substrate-free Hf0.5Zr0.5O2 film 6 cation layers thick, cut parallel to the (100) plane of the non-polar Pbcn crystal, Miller indices referred to a 4.9 × 5.7 × 5.2 Å cell, alternating Hf and Zr planes, 1 O each replaced by 2 F per surface per 30 Å² cell; one-shot HSE06 on r2SCAN+rVV10 orbitals and geometries (remark: not checked against measurements; the k-mesh can miss a band edge); energy from the valence band maximum to the vacuum level (average of both surfaces): 9.37 eV; E_vac − E_CBM averaged over both faces: 3.07 eV; calculated VBM–CBM gap (counting any surface states): 6.30 eV
substitutional zirconium impurity on a host site 3.9 Å below the stepped (10-15) face of ruthenium; rev-vdW-DF2; Zr height above the topmost atoms of the clean surface: -3.81 angstrom; displacement Δr of Zr from its nominal lattice site: 0.08 angstrom; shortest d(Zr–Ru): 2.69 angstrom; AIM atomic charge q_Zr: 1.43 e; Δr_max (host atoms): 0.16 angstrom
rutile (titanium dioxide), Mo-for-Ti substitution, charge -1, spin 3/2, about D2h symmetry, nucleus: O with 2 Ti at 1.91 Å and 1 Mo at 2.05 Å, 2.05 Å from the atom with the most spin, mean of 2 alike; DD-PBE0 on HSE06 geometries; ¹⁷O isotropic hyperfine coupling constant: 3.54 MHz; anisotropic part b of the ¹⁷O hyperfine interaction (A∥ = a_iso + 2b): -0.80 MHz; eQV_zz/h at the ¹⁷O nucleus: -1.58 MHz; net spin within the atom's Voronoi cell: 0.048 electrons
the aqueous cleavage of the Si-O bond of SiF3-OAl(OH)3⁻ (a cluster model of a silicate of Al) by F⁻, 3 further explicit waters, etchant at 1 mol/L, associative path; ωB97M-V/SMD//B3LYP-D4 (remark: this method missed its lab check; the change with temperature is unreliable; continuum solvation is poor at so high a charge; the metal has fewer neighbors than in many solids, so may react far more easily than its film; the metal may hold too few waters; forms with a further bridge, which can be much lower, were left out); Gibbs energy of activation at 80 °C taken as the largest increase from the reactants or any preceding minimum: 62.5 kJ/mol; log10 of the pseudo-first-order Eyring rate constant per bond in s⁻¹ at 80 °C and 1 mol/L etchant: 3.6
AlHBr2* → AlHBr* + Br* on the Al-terminated D0₂₃ ZrAl3(110) surface; optB88-vdW//rev-vdW-DF2 (remark: this method puts whole depositions too far uphill); ΔE of reaction with adsorbates at infinite separation: 0.13 eV
bare Mo(110), band of the antisymmetric deformation of CH3 bonded to Mo and Si (mixed with the umbrella of CH3 bonded to Mo and Si; the lower in wavenumber of 2 such; one mode per cell) at the reacting site before the step Cl* + SiMe3* → SiMe3Cl (earlier: SiMe3Cl dissociates at its bond to Cl), 1.1 nm² cell; r2SCAN+rVV10; contribution of the assigned motion to the band: 78 %
gallium phosphide, As-for-Ga substitution, total spin moment of 1 μB in the +1 charge state and 0 μB in the 0 charge state; HISS (remark: such barriers missed their lab check, and real ones can be far lower); classical electron-capture energy barrier from the crossing of the configuration-coordinate curves, initial charge +1: 1.10 eV; E_b (Marcus), electron capture, q = +1: 1.06 eV; Marcus activation energy for hole capture by the defect in charge state 0: 2.01 eV
hydrogen interstitial (H_i) in low-density amorphous InGaZnO4, density 5.24 g/cc, 168-atom supercell, sample 8; DD-PBE0 + transition-state theory with r2SCAN prefactors (remark: a learned potential made the glass; the activation energy is too high, to judge by measurements); log10 D (cm²/s) at 100 °C, q = +1: -20.2; log10 D (cm²/s) at 200 °C, q = +1: -16.3; log10 D (cm²/s) at 300 °C, q = +1: -13.8; log10 D (cm²/s) at 400 °C, q = +1: -12.1
amorphous In-Ga-O with In:Ga = 1:5, O atom (bonded to 1 In and 2 Ga; 3.31 Å from the defect) at an O vacancy with two H 3.9 and 4.1 Å away (charge 0; as two H on metals; the missing O was bonded to 3 Ga; the metals nearest to the vacant site are Ga at 2.1 Å, Ga at 2.1 Å, Ga at 2.8 Å, Ga at 2.9 Å and Ga at 2.9 Å); LAK on r2SCAN geometries (remark: such values missed their lab check; a learned potential made the glass; includes a lasting rearrangement of the glass); ¹⁷O NMR quadrupolar coupling parameter C_Q: 4.77 MHz
O-site vacancy in amorphous quaternary Al–Sn–Zn–O, Al:Sn:Zn = 1:2:4, avg. over sites; HSE06 (relaxed in HSE06) + transition-state theory with r2SCAN prefactors (remark: a learned potential made the glass; not checked against measurements); lg(k/s⁻¹) of lowest-barrier vacancy hopping at 100 °C in charge state +2: 4.3; lg(k/s⁻¹) of lowest-barrier vacancy hopping at 250 °C in charge state +2: 6.8; lg(k/s⁻¹) of lowest-barrier vacancy hopping at 400 °C in charge state +2: 8.2
ZnTe (F-43m), Sb on Zn's site, charge +1; r²SCAN; Sb off-site displacement Δr: 0.00 angstrom
wurtzite AlN (P63mc), Mg on Al's site next to interstitial H, charge +1, spin 1/2, about Cs symmetry, nucleus: Mg with 4 N at 1.98 to 2.23 Å, part of the defect, 2.23 Å from the atom with the most spin; HSE (remark: the isotropic part lacks core polarization); smallest-magnitude principal value of the ²⁵Mg hyperfine tensor: 6.90 MHz; ²⁵Mg HFC principal component A_ii (middle in magnitude): 12.4 MHz; ²⁵Mg HFC principal component A_ii (largest in magnitude): 12.6 MHz
reaction N2* → 2 N* on Al-terminated NiAl(100); rev-vdW-DF2 (remark: this method missed its lab check); activation barrier relative to the adsorbed reactant: 0.88 eV; TS energy vs. gas-phase reactant: -0.12 eV
H/Ge(110) (H-capped everywhere but the reacting site), band of the Ge-H stretch of GeH bonded to three Ge (one mode per cell) beside the reacting site before the step AsH3(g) → AsH2* + H* (at two bonded surface atoms (bare Ge and bare Ge)), computational cell 1.4 nm² in area; rev-vdW-DF2; harmonic normal-mode frequency: 1924 cm⁻¹
aqueous [Ge(C4H3O5)(OH)3]²⁻, trigonal bipyramidal, singlet, ligand bound by 1 alcohol O and 1 carboxyl O; ligand, in any protonation state: L-malate; ωB97M-V/SMD//B3LYP-D4 with no outer waters; partial charge on Ge from IAO population analysis: 1.71 e; intrinsic atomic orbital charge on the L-malate ligand: -2.15 e; mean IAO charge of the hydroxo ligands: -0.52 e; charge of the most positive hydrogen atom in the intrinsic atomic orbital basis: 0.402 e
one N2 molecule on monolayer h-BN (free-standing) with a bicyclic 10-atom pore, one H on each of its 8 edge atoms, relaxed defect not equivalent on both faces, the upper face chosen by convention; r2SCAN+rVV10 (remark: r2SCAN+rVV10 missed its lab check on the few such cases measured); adsorption energy (in its physisorption well on the upper side on the way in, negative if bound): -0.116 eV; barrier to pass through the sheet from its deepest physisorption well: 0.32 eV
Ru-site Mn in the Σ5 (210)/[001] symmetric tilt GB of RuAl with the CsCl structure, areal solute density 2.51 atoms/nm²; PBEsol + Landauer transport (remark: the same calculation in r2SCAN missed its lab check on pure metals' clean boundaries; what a magnetic solute adds depends strongly on the functional; may not be converged); RA_↑: 3.93 fΩ m²; spin-down specific resistance: 4.19 fΩ m²
x = 1.5 composition of a-SiOₓ modeled by Si44O66, reaction Si-O + H2 → Si-H + H-O of one molecule with one Si-O bond, single bond of length 1.66 Å chosen for a low saddle-point energy, nearest neighbours 3 O and 1 Si for the attacked Si and 2 Si for the leaving O, angle at the latter 121°; rev-vdW-DF2 on r2SCAN+rVV10 geometries (remark: not checked against measurements; the glass is a bond-switching model); energy of the unreacted molecule adjacent to the bond vs. the isolated molecule and guest-free glass: -0.04 eV
Ga3AlP4 (P-43m), interstitial Na, an ordered alloy, with the pure elements as reservoirs; r2SCAN with HSE06 band edges (remark: a lower state may be missing; not checked against measurements); formation energy (E_F = E_g/2): 1.20 eV; defect charge state q (E_F at midgap): 1 e
reaction Rh(CH2CHCHCH2)(Cp)* → Rh(CH2CHCHCH)(Cp)* + H* on Rh(111); r2SCAN+rVV10//rev-vdW-DF2 (remark: the same calculation in rev-vdW-DF2 missed its lab check; an adsorbate's ring lies on the surface, and has nearly left its metal; DFT didn't follow the whole path; the slab's lower magnetic state isn't used); activation barrier relative to the adsorbed reactant: 0.57 eV
gas-phase ion-pair formation e⁻ + B(NH2)(NHtBu)2 → B(NHtBu)2⁺ + NH2⁻ + e⁻; B2GP-PLYP-D3(BJ)//ωB97X-D3(BJ) (remark: not checked against measurements); 0 K thermochemical threshold energy: 9.21 eV
copper (Fm-3m, no. 225), randomly distributed substitutional Pd on Cu sites, mean over directions with stationary atoms, 5.8 defects for every 100 sites of the host lattice; LDA + Kubo-Greenwood on PBEsol geometries; electrical resistivity in the T → 0 limit: 4.4 μΩ-cm; ρ_res/c (c = defect concentration): 0.76 μΩ cm per % of sites
elementary step HCOOH(ad) → HCOO(ad) + H(ad) on acac-modified Ir(111) (ligand density 3.1 nm⁻²), 1.61 nm² cell, acac: acetylacetonate; r2SCAN+rVV10//rev-vdW-DF2 (remark: the same calculation in rev-vdW-DF2 missed its lab check on clean surfaces' barriers; the layer has a lower arrangement that the search missed; counts from the reactant's rearranged layer; the top may be too high, as its layer is in a higher form than the reactant's; the search may have missed a lower arrangement of the layer; any barrier to entering the layer is left out); TS energy vs. gas-phase reactant: -0.15 eV
a-SiO2 terminated by OSi(CH3)3 (2.1 nm⁻²) and OH (2.1 nm⁻²), F atom (bonded to Hf; one of 4 alike) of intact adsorbed HfF4, adsorbed at an areal density of 0.69/nm²; r2SCAN ΔSCF on r2SCAN+rVV10 geometries (remark: its lab check passed, but had no case like this; one small patch, and a learned potential made the glass; the surface is metastable, as it has a lower form); E_B(F 1s) (adsorbate-free surface E_vac = 0, calibrated to one experimental line): 689.59 eV
abstraction reaction W(CH3)6 + CH3 → W(CH2)(CH3)5 + CH4 in the gas phase; ωB97M-V//ωB97X-D3(BJ); Eckart tunnelling correction κ for the highest-energy TS at 100 °C: 5.4; Eckart tunnelling correction κ for the highest-energy TS at 200 °C: 2.7; Eckart tunnelling correction κ for the highest-energy TS at 300 °C: 2; Eckart tunnelling correction κ for the highest-energy TS at 400 °C: 1.6
gas-phase addition MoO2Cl2 + SiH3N(CH3)2 → MoO(N(CH3)2)(SiH3O)Cl2; transition-state theory with Eckart tunneling on PW6B95-D3(BJ)//ωB97X-D3(BJ) (remark: not checked against measurements; may be far slower at low pressure); log₁₀ of the second-order rate constant (cm³ molecule⁻¹ s⁻¹) in the infinite-pressure limit at 100 °C: -18.1; log₁₀ of the second-order rate constant (cm³ molecule⁻¹ s⁻¹) in the infinite-pressure limit at 200 °C: -17.8; log₁₀ of the second-order rate constant (cm³ molecule⁻¹ s⁻¹) in the infinite-pressure limit at 300 °C: -17.5; log₁₀ of the second-order rate constant (cm³ molecule⁻¹ s⁻¹) in the infinite-pressure limit at 400 °C: -17.3
HfO2 (Pca21), C on O's site next to Y on Hf's site, charge +1, at a 3-fold site of O, C1 symmetry; RPBE at r2SCAN's lattice; ⟨d(C–O)⟩ over 2 O neighbors of the defect C: 1.523 angstrom
MoOCl4* → MoCl4* + O* on the Si-terminated Mo3Si(110) surface with 3.0 N(CH3)2/nm² preadsorbed, slab area 1.35 × 10⁻¹⁴ cm² per cell; rev-vdW-DF2 (remark: the barrier may be too high, as the path starts above the reactants' lowest state; the saddle has no imaginary mode on a rigid slab; the layer rearranges into a higher form than its reference, and a lower one may exist); TS Mo···O distance (bond cleavage): 3.15 angstrom; transition-state net Bader charge of the adsorbate: -2.28 e; zero-point energy correction to the forward activation energy: -0.02 eV
polar orthorhombic (Pca21) HfO2 with Mg on 6.25% of the cation sites and Nb on 12.5% of the cation sites, zero stress, one Hf26Nb4Mg2O64 SQS supercell, coherent switching, oxygen moving across the cation planes, Pbcm pathway; GGA-PBEsol (remark: the same calculation in r2SCAN+rVV10 missed its lab check; real films switch at far lower fields); intrinsic E_c from the steepest slope of the path (forward): 17.0 MV/cm; homogeneous-switching coercive field from the path's steepest slope, backward: 18.2 MV/cm
vapor-phase ligand metathesis of NbI5 with BCl3 giving NbClI4 and BCl2I; ωB97X-D3(BJ); molar reaction entropy Δ_rS at T = 298 K and p = 1 bar: 18.6 J/(mol K); zero-point energy correction to the reaction enthalpy: -0.6 kJ/mol
chlorine-passivated Si0.5Ge0.5(100)-2×1 surface with a single Cl bonded to every dimer atom, etch step H(g) → H (on the site's neighbour Si), with the surface's Si-Si parted (the first reaction of H• near the Ge-Si back bond of (*Ge)(*Si)(*SiCl)GeCl), near the site: one Si that starts bonded to Si at 2.35, Si at 2.37, Si at 2.38 and Ge at 2.41 Å, 1.22 nm² cell; HSE06-D3(BJ)//r2SCAN+rVV10 (remark: its k-points omit Γ, so the gap may be too wide; one random arrangement of the alloy; the saddle may be that of another motion); calculated electronic band gap of the thin slab in the transition structure, with surface states included: 1.89 eV
adsorbed Pt monomer on Ti(0001) stretched biaxially by 1.5%; GGA-PBEsol (remark: the same calculation in r2SCAN+rVV10 missed its lab check on metal adatoms); adatom adsorption energy, E_ads = E(slab+atom) − E(slab) − E(atom): -7.900 eV